DFT results

Calculations on the GdLiTe$_{2}$ (0001) surface (space group R$\bar{3}$m, #166) with r²SCAN+rVV10 yield a VBM depth below vacuum of 4.46 eV.